First-principles data

- scandium(III) selenide (Sc2Se3) [#11], (010)-oriented surface, thickness t = 5.7 Å: DFT-HSE06 mean nearest-neighbor separation 2.534 Å, geometric slab thickness excluding atomic radii 4.785 Å, smallest interatomic separation 2.438 Å
- HfZrW2C4 [#12], (010)-oriented surface, thickness t = 7.9 Å: DFT-HSE06 density of states N(E) averaged over approximately EF ± 0.2 eV 0.304 states/eV per atom
- TlCoBiCl6 [#149], S_{Cl}, sublattice concentration 1/18: HISS calculated energy of the lowest unoccupied state relative to the highest occupied state 2.381 eV, net spin magnetization integrated over the cell 10 μB, maximum local spin moment 2.769 μB
- LiCu2Ag2Zn4 [#71]: DFT-r2SCAN density of states N(E) averaged over approximately EF ± 0.4 eV 0.252 states/eV per atom, ΔE_mix vs. I4/mmm LiAg4Zn4 and I4/mmm LiCu4Zn4 28.89 meV atom⁻¹
- AlGa3Ge4Se4 [#6]: PBEsol+D3(BJ) (remark: doubtful: it includes the strain energy of another functional's geometry) formation energy per atom -0.3 eV per atom
- fergusonite lutetium tantalate [#15], P_{O} (3-fold site), sublattice concentration 1/16: DFT-r2SCAN (remark: doubtful) calculated widest band gap in the vicinity of the Fermi level 1.400 eV
- W2B [I4/mcm], Ga substituting for B, 1 in 8: r²SCAN+SOC density of states N(E) averaged over approximately EF ± 0.4 eV 0.501 states/eV per atom
- PdAu4Ag5 [P4/mmm]: r²SCAN+SOC density of states N(E) averaged over approximately EF ± 0.4 eV 0.309 states/eV per atom
- Ba2HfO4 [#139], (001)-oriented surface, thickness t = 13.3 Å: DFT-r2SCAN mean nearest-neighbor separation 2.272 Å, geometric slab thickness excluding atomic radii 10.89 Å, smallest interatomic separation 2.057 Å
- MnRuIrGe [#216], (110)-oriented surface, thickness t = 4.2 Å: DFT-r2SCAN (remark: doubtful) magnetic moment per atom 0.8 μB/atom
- Ag4Al5 [#2], Li_{Ag} (site 1 of 2), sublattice concentration 1/16: DFT-PBEsol substitutional energy -0.3 eV
- Li2BaAs2 [#139]: DFT-PBEsol shear modulus (VRH average) 35.51 GPa, Young's modulus (Voigt–Reuss–Hill average) 83.03 GPa, second-order elastic constant C11 100.6 GPa, second-order elastic constant C12 19.58 GPa, second-order elastic constant C13 20.17 GPa, second-order elastic constant C33 63.38 GPa
- Sn4S5 [#87]: PET-OMAD-S (machine-learned potential) lowest optical phonon frequency at Γ (imaginary shown as negative) 67.98 cm-1
- Pd4Cu3In2 [#12], (010)-oriented surface, thickness t = 6.0 Å: DFT-PBEsol calculated electronic band gap 0.0 eV
- Ti3Ta3Ge4 [#5], neutral Ge_{Ta} (6-fold site), 30-atom supercell: r²SCAN+SOC density of states N(E) averaged over approximately EF ± 0.4 eV 0.437 states/eV per atom
- InNiSn [F-43m], Co substituting for Ni, 1 in 8: HSEsol density of states N(E) averaged over approximately EF ± 0.4 eV 0.314 states/eV per atom
- Rb2ZrSb2 [#72]: DFT-HSE06 volume per atom 44 Å³/atom
- Ta2Nb5 [#166]: DFT-r2SCAN length of lattice vector a 4.671 Å, c-axis lattice parameter 20.04 Å, D_calc 10.87 g/cm3, mean nearest-neighbor separation 2.847 Å, smallest interatomic separation 2.837 Å
- ZrVSe4 [#10], sheet, 1L: rVV10 mean nearest-neighbor separation 2.596 Å, thickness between the outermost atoms 3.264 Å, length of lattice vector a 3.627 Å, lattice constant b 6.299 Å
- CoAg2Cu [Cm], Au substituting for Cu, 1 in 9: DFT-r2SCAN density of states N(E) averaged over approximately EF ± 0.4 eV 0.436 states/eV per atom, spin polarization around the Fermi energy -36.65 %, net spin magnetization integrated over the cell 17.05 μB, maximum local spin moment 2.064 μB
- PdAgZn2 [#225], (110)-oriented surface, thickness t = 10.8 Å: DFT-HSE06 density of states N(E) averaged over approximately EF ± 0.2 eV 0.279 states/eV per atom
- Hf3PtS8, neutral V_{S} (site 2 of 4) in a sheet, 36-atom supercell, referenced to the pure elements: DFT-r2SCAN E_f 2.9 eV
- MgNbPt2 [P4/mmm]: DFT-PBEsol (remark: without LO-TO splitting) highest Γ-point phonon frequency 298 cm-1
- HfTa2Nb5N8 [P1], neutral N vacancy (site 2 of 8), 32-atom cell: DFT-PBEsol (remark: doubtful: it relaxed to a cell whose proportions differ from the given one's by over 8%) density of states N(E) averaged over approximately EF ± 0.4 eV 0.289 states/eV per atom